{"compound": "Ag2CuSn", "space_group": "Pmmn", "system": "In substituting for Sn, 25% In", "method": "SCAN", "near-Fermi-level density of states (DOS, window half-width ≈ 0.4 eV) [states/eV per atom]": 0.272}
{"compound": "Zr4SnC2As", "space_group": "P-6m2", "system": "P substituting for As, 1 in 4", "method": "GGA-PBEsol", "near-Fermi-level density of states (DOS, window half-width ≈ 0.4 eV) [states/eV per atom]": 0.368}